Simulation summary

compound	space group	system	method	result
SiSn	P63mc	+1.5% biaxial strain in the (0001) plane	AM05	energy relative to the unstrained structure 4.714 meV/atom; ⟨σ∥⟩ (tension positive) 1.907 GPa
T2-MgAl2C2	No. 164	-0.8% (11-20) biaxial strain	PET-OMat-S (machine-learned potential)	energy relative to the unstrained structure 1.479 meV/atom; ⟨σ∥⟩ (tension positive) -2.487 GPa
tetragonal barium peroxide	-	strained +3% in shear between [110] and [001]	r²SCAN	energy relative to the unstrained structure 1.486 meV/atom; σ_shear 0.949 GPa
1T-SnSSe	-	ε_biax = +3% in the (0001) plane, all other strains zero	PBE+D3(BJ)	energy relative to the unstrained structure 17.34 meV/atom; ⟨σ∥⟩ (tension positive) 3.741 GPa